Relaxed structures from a DFT study of these cases:
- (ethylcyclopentadienyl)(pyrrolyl)ruthenium adsorbed on a full inhibitor layer of bis(dimethylamino)dimethylsilane (bound by SiMe2(NMe2)2 → SiC4H12N* + C2H6N*; 1.1 per nm²) on bare TiN(100)
- the reaction Ru(EtCp)(NC4H4) → C11H12NRu* + H* (by C-H scission, on the surface's metal atoms; Ru(EtCp)(NC4H4) = (ethylcyclopentadienyl)(pyrrolyl)ruthenium) at a full inhibitor layer of bis(dimethylamino)dimethylsilane (bound by SiMe2(NMe2)2 → SiC4H12N* + C2H6N*; 1.1 per nm²) on bare TiN(100)
- the reaction [C2H6N]* + Ru(EtCp)(NC4H4) → EtCp* + [C2H6N]Ru(NC4H4) (Ru(EtCp)(NC4H4) = (ethylcyclopentadienyl)(pyrrolyl)ruthenium) at a full inhibitor layer of bis(dimethylamino)dimethylsilane (bound by SiMe2(NMe2)2 → SiC4H12N* + C2H6N*; 1.1 per nm²) on bare TiN(100)
- (ethylcyclopentadienyl)(pyrrolyl)ruthenium adsorbed on a full inhibitor layer of bis(dimethylamino)dimethylsilane (bound by SiMe2(NMe2)2 → SiC4H12N* + C2H6N*; 1.1 per nm²), less one molecule per cell, on bare TiN(100)
- the reaction Ru(EtCp)(NC4H4) → C11H12NRu* + H* (by C-H scission, on the surface's metal atoms; Ru(EtCp)(NC4H4) = (ethylcyclopentadienyl)(pyrrolyl)ruthenium) at a full inhibitor layer of bis(dimethylamino)dimethylsilane (bound by SiMe2(NMe2)2 → SiC4H12N* + C2H6N*; 1.1 per nm²), less one molecule per cell, on bare TiN(100)

They can include metastable forms and reference structures, such as a clean host or a free molecule. Learned potentials proposed many of the starting structures, and made any amorphous part.

A slab (C17H31N83RuSiTi80), relaxed in r2SCAN+rVV10 with the first 80 atoms held:
213
Lattice="13.3585 0 0 0 13.3585 0 0 0 25" pbc="T T F"
N 0 0 6
N 6.679 0 6
Ti 4.676 0.668 6
Ti 11.355 0.668 6
N 2.672 1.336 6
N 9.351 1.336 6
Ti 0.668 2.004 6
Ti 7.347 2.004 6
N 5.343 2.672 6
N 12.023 2.672 6
Ti 3.34 3.34 6
Ti 10.019 3.34 6
N 1.336 4.008 6
N 8.015 4.008 6
Ti 6.011 4.676 6
Ti 12.691 4.676 6
N 4.008 5.343 6
N 10.687 5.343 6
Ti 2.004 6.011 6
Ti 8.683 6.011 6
N 0 6.679 6
N 6.679 6.679 6
Ti 4.676 7.347 6
Ti 11.355 7.347 6
N 2.672 8.015 6
N 9.351 8.015 6
Ti 0.668 8.683 6
Ti 7.347 8.683 6
N 5.343 9.351 6
N 12.023 9.351 6
Ti 3.34 10.019 6
Ti 10.019 10.019 6
N 1.336 10.687 6
N 8.015 10.687 6
Ti 6.011 11.355 6
Ti 12.691 11.355 6
N 4.008 12.023 6
N 10.687 12.023 6
Ti 2.004 12.691 6
Ti 8.683 12.691 6
Ti 0 0 8.112
Ti 6.679 0 8.112
N 4.676 0.668 8.112
N 11.355 0.668 8.112
Ti 2.672 1.336 8.112
Ti 9.351 1.336 8.112
N 0.668 2.004 8.112
N 7.347 2.004 8.112
Ti 5.343 2.672 8.112
Ti 12.023 2.672 8.112
N 3.34 3.34 8.112
N 10.019 3.34 8.112
Ti 1.336 4.008 8.112
Ti 8.015 4.008 8.112
N 6.011 4.676 8.112
N 12.691 4.676 8.112
Ti 4.008 5.343 8.112
Ti 10.687 5.343 8.112
N 2.004 6.011 8.112
N 8.683 6.011 8.112
Ti 0 6.679 8.112
Ti 6.679 6.679 8.112
N 4.676 7.347 8.112
N 11.355 7.347 8.112
Ti 2.672 8.015 8.112
Ti 9.351 8.015 8.112
N 0.668 8.683 8.112
N 7.347 8.683 8.112
Ti 5.343 9.351 8.112
Ti 12.023 9.351 8.112
N 3.34 10.019 8.112
N 10.019 10.019 8.112
Ti 1.336 10.687 8.112
Ti 8.015 10.687 8.112
N 6.011 11.355 8.112
N 12.691 11.355 8.112
Ti 4.008 12.023 8.112
Ti 10.687 12.023 8.112
N 2.004 12.691 8.112
N 8.683 12.691 8.112
N 0.001 0.003 10.248
Ti 4.699 0.662 10.217
Ti 11.376 0.681 10.195
N 9.355 1.339 10.231
Ti 0.645 2.016 10.214
Ti 7.333 1.995 10.23
N 5.341 2.671 10.234
Ti 3.335 3.33 10.232
Ti 10.048 3.344 10.221
N 8.023 4.006 10.239
Ti 6.008 4.67 10.225
Ti 12.689 4.653 10.223
N 4.006 5.352 10.239
Ti 1.996 6.01 10.216
Ti 8.692 6.014 10.222
N 6.68 6.678 10.235
Ti 11.37 7.331 10.226
Ti 4.684 7.373 10.204
N 2.671 8.019 10.235
N 9.345 8.014 10.234
Ti 0.666 8.69 10.217
Ti 7.307 8.696 10.217
N 12.023 9.352 10.231
Ti 3.376 10.02 10.228
Ti 10.019 10.006 10.207
N 1.342 10.688 10.239
N 8.016 10.682 10.234
Ti 6.005 11.353 10.24
Ti 12.694 11.366 10.215
N 4.007 12.03 10.241
N 10.682 12.024 10.231
Ti 1.997 12.698 10.241
Ti 8.657 12.695 10.228
N 6.677 13.354 10.239
N 2.671 1.334 10.252
N 12.022 2.675 10.284
N 1.335 4.011 10.267
N 10.693 5.342 10.254
N 0.004 6.672 10.257
N 5.343 9.355 10.259
N 11.321 0.638 12.244
Ti 9.37 1.349 12.212
Ti 2.588 1.362 12.239
Ti 5.354 2.769 12.235
Ti 8.027 4.007 12.223
Ti 3.994 5.354 12.224
Ti 6.684 6.666 12.226
Ti 2.681 8.03 12.225
Ti 9.353 8.019 12.215
Ti 12.015 9.362 12.217
Ti 1.309 10.689 12.227
Ti 8.018 10.669 12.221
Ti 3.971 11.937 12.242
Ti 10.669 12.013 12.209
N 0.689 1.997 12.287
Ti 1.37 4.03 12.326
N 12.685 4.676 12.321
Ti 10.656 5.345 12.276
N 2.028 6.044 12.327
Ti 0.029 6.718 12.283
N 4.673 7.328 12.325
N 11.346 7.362 12.334
N 6.015 11.358 12.348
Ti 6.812 13.342 12.31
Ti 13.343 13.34 12.309
N 7.352 2.016 12.364
N 3.338 3.344 12.401
N 10.021 3.33 12.387
N 6.014 4.683 12.4
N 8.685 6.017 12.4
N 0.661 8.687 12.401
N 7.353 8.679 12.359
N 3.332 10.022 12.372
N 10.018 10.008 12.383
N 12.676 11.352 12.385
N 2.001 12.693 12.385
N 8.711 12.684 12.395
Ti 12.023 2.657 12.527
Ti 5.359 9.33 12.539
N 4.673 0.673 12.689
H 1.055 4.694 14.273
Si 4.956 0.536 14.399
N 12.225 1.857 14.415
Ru 12.778 4.787 14.433
N 5.278 9.147 14.527
N 6.669 0.053 14.636
H 10.04 6.195 14.64
H 3.182 9.111 14.684
C 12.714 0.596 14.763
H 7.433 2.022 14.843
C 13.121 2.792 14.808
H 12.243 7.78 14.834
H 6.269 11.333 14.843
H 4.089 11.548 14.754
H 12.064 13.088 14.775
H 5.302 2.998 14.858
H 7.348 9.118 14.907
H 8.622 0.727 15.047
H 7.971 11.811 15.03
H 2.843 12.782 15.043
C 10.97 5.945 15.139
H 3.98 7.58 15.138
C 7.584 1.025 15.25
H 3.652 2.485 15.182
C 4.069 8.684 15.166
C 6.933 12.097 15.242
C 3.902 12.553 15.162
C 4.696 2.175 15.262
H 9.921 3.228 15.253
C 12.122 6.799 15.266
H 6.514 7.617 15.337
C 6.415 8.722 15.311
C 0.526 0.782 15.508
C 0.805 2.156 15.516
H 1.072 -0.001 16.015
H 1.647 2.653 15.975
C 11.151 4.8 15.974
C 10.137 3.718 16.209
C 13.023 6.159 16.159
H 4.031 8.976 16.227
H 4.121 12.471 16.232
H 7.457 1.055 16.339
H 4.954 2.095 16.323
H 6.818 12.136 16.334
H 6.327 9.049 16.36
H 9.204 4.193 16.536
H 0.634 6.532 16.451
C 12.435 4.944 16.602
H 11.477 2.168 16.917
C 10.566 2.677 17.234
H 12.885 4.236 17.279
H 9.788 1.923 17.36
H 10.747 3.134 18.209

A slab (C17H31N83RuSiTi80), relaxed in r2SCAN+rVV10 with the first 80 atoms held:
213
Lattice="13.3585 0 0 0 13.3585 0 0 0 25" pbc="T T F"
N 0 0 6
N 6.679 0 6
Ti 4.676 0.668 6
Ti 11.355 0.668 6
N 2.672 1.336 6
N 9.351 1.336 6
Ti 0.668 2.004 6
Ti 7.347 2.004 6
N 5.343 2.672 6
N 12.023 2.672 6
Ti 3.34 3.34 6
Ti 10.019 3.34 6
N 1.336 4.008 6
N 8.015 4.008 6
Ti 6.011 4.676 6
Ti 12.691 4.676 6
N 4.008 5.343 6
N 10.687 5.343 6
Ti 2.004 6.011 6
Ti 8.683 6.011 6
N 0 6.679 6
N 6.679 6.679 6
Ti 4.676 7.347 6
Ti 11.355 7.347 6
N 2.672 8.015 6
N 9.351 8.015 6
Ti 0.668 8.683 6
Ti 7.347 8.683 6
N 5.343 9.351 6
N 12.023 9.351 6
Ti 3.34 10.019 6
Ti 10.019 10.019 6
N 1.336 10.687 6
N 8.015 10.687 6
Ti 6.011 11.355 6
Ti 12.691 11.355 6
N 4.008 12.023 6
N 10.687 12.023 6
Ti 2.004 12.691 6
Ti 8.683 12.691 6
Ti 0 0 8.112
Ti 6.679 0 8.112
N 4.676 0.668 8.112
N 11.355 0.668 8.112
Ti 2.672 1.336 8.112
Ti 9.351 1.336 8.112
N 0.668 2.004 8.112
N 7.347 2.004 8.112
Ti 5.343 2.672 8.112
Ti 12.023 2.672 8.112
N 3.34 3.34 8.112
N 10.019 3.34 8.112
Ti 1.336 4.008 8.112
Ti 8.015 4.008 8.112
N 6.011 4.676 8.112
N 12.691 4.676 8.112
Ti 4.008 5.343 8.112
Ti 10.687 5.343 8.112
N 2.004 6.011 8.112
N 8.683 6.011 8.112
Ti 0 6.679 8.112
Ti 6.679 6.679 8.112
N 4.676 7.347 8.112
N 11.355 7.347 8.112
Ti 2.672 8.015 8.112
Ti 9.351 8.015 8.112
N 0.668 8.683 8.112
N 7.347 8.683 8.112
Ti 5.343 9.351 8.112
Ti 12.023 9.351 8.112
N 3.34 10.019 8.112
N 10.019 10.019 8.112
Ti 1.336 10.687 8.112
Ti 8.015 10.687 8.112
N 6.011 11.355 8.112
N 12.691 11.355 8.112
Ti 4.008 12.023 8.112
Ti 10.687 12.023 8.112
N 2.004 12.691 8.112
N 8.683 12.691 8.112
N 0 0.003 10.248
Ti 4.698 0.661 10.236
Ti 11.376 0.682 10.195
N 9.355 1.339 10.23
Ti 0.645 2.015 10.215
Ti 7.333 1.995 10.228
N 5.34 2.671 10.234
Ti 3.335 3.33 10.232
Ti 10.048 3.343 10.221
N 8.023 4.007 10.239
Ti 6.007 4.67 10.224
Ti 12.687 4.652 10.22
N 4.005 5.352 10.239
Ti 1.996 6.01 10.216
Ti 8.692 6.014 10.221
N 6.68 6.678 10.236
Ti 11.369 7.331 10.225
Ti 4.683 7.373 10.204
N 2.67 8.019 10.235
N 9.344 8.014 10.233
Ti 0.665 8.69 10.216
Ti 7.307 8.697 10.216
N 12.023 9.351 10.231
Ti 3.375 10.02 10.229
Ti 10.019 10.005 10.207
N 1.342 10.688 10.239
N 8.016 10.683 10.233
Ti 6.004 11.352 10.239
Ti 12.694 11.365 10.215
N 4.006 12.029 10.241
N 10.682 12.024 10.231
Ti 1.996 12.698 10.239
Ti 8.658 12.695 10.227
N 6.678 13.353 10.236
N 2.669 1.334 10.251
N 12.021 2.675 10.284
N 1.334 4.012 10.267
N 10.693 5.342 10.253
N 0.003 6.672 10.256
N 5.343 9.355 10.258
N 11.321 0.637 12.245
Ti 2.586 1.363 12.24
Ti 9.373 1.35 12.211
Ti 5.353 2.768 12.235
Ti 8.024 4.008 12.223
Ti 3.993 5.354 12.223
Ti 6.685 6.666 12.226
Ti 2.68 8.029 12.225
Ti 9.353 8.02 12.214
Ti 12.016 9.362 12.217
Ti 1.307 10.689 12.227
Ti 8.016 10.669 12.22
Ti 3.973 11.935 12.242
Ti 10.669 12.011 12.21
N 0.687 1.998 12.288
Ti 1.368 4.031 12.325
N 12.683 4.676 12.322
Ti 10.656 5.342 12.274
N 2.027 6.043 12.328
Ti 0.028 6.717 12.283
N 4.673 7.328 12.325
N 11.346 7.363 12.333
N 6.015 11.357 12.347
Ti 6.812 13.345 12.307
Ti 13.339 13.34 12.311
N 7.353 2.017 12.363
N 3.337 3.344 12.401
N 10.02 3.33 12.383
N 6.014 4.684 12.4
N 8.685 6.017 12.4
N 0.661 8.686 12.4
N 7.353 8.679 12.359
N 3.331 10.021 12.372
N 10.017 10.009 12.383
N 12.676 11.352 12.386
N 2.001 12.692 12.383
N 8.711 12.684 12.392
Ti 12.026 2.658 12.538
Ti 5.36 9.326 12.539
N 4.675 0.671 12.678
H 1.039 4.698 14.272
Si 4.957 0.531 14.389
N 12.23 1.848 14.421
Ru 12.761 4.781 14.432
N 5.284 9.146 14.527
N 6.67 0.052 14.631
H 10.045 6.221 14.592
H 3.188 9.109 14.683
H 4.099 11.538 14.742
C 12.732 0.588 14.758
C 13.12 2.787 14.813
H 6.275 11.331 14.834
H 12.087 13.076 14.777
H 7.414 2.026 14.853
H 5.289 2.996 14.856
H 12.266 7.774 14.868
H 7.354 9.121 14.904
H 8.621 0.743 15.027
H 7.977 11.813 15.022
H 2.845 12.768 15.022
C 10.958 5.954 15.114
C 3.905 12.543 15.147
C 7.582 1.026 15.245
H 3.645 2.469 15.184
H 9.579 3.531 15.175
H 3.988 7.582 15.15
C 4.075 8.688 15.169
C 6.938 12.095 15.235
C 4.692 2.167 15.258
C 12.118 6.789 15.282
H 6.521 7.624 15.35
C 6.422 8.729 15.313
C 0.547 0.781 15.499
C 0.815 2.157 15.51
C 11.104 4.791 15.927
H 1.1 0.001 16.002
H 1.653 2.659 15.972
C 10.073 3.731 16.132
C 12.987 6.121 16.189
H 4.036 8.988 16.228
H 4.119 12.464 16.218
H 7.466 1.039 16.336
H 4.955 2.083 16.317
H 6.824 12.132 16.327
H 10.568 2.799 16.418
H 6.335 9.066 16.359
H 0.596 6.475 16.51
C 12.371 4.907 16.595
H 8.517 5.049 16.887
C 9.04 4.138 17.186
H 8.296 3.352 17.328
H 12.79 4.176 17.268
H 9.518 4.329 18.149
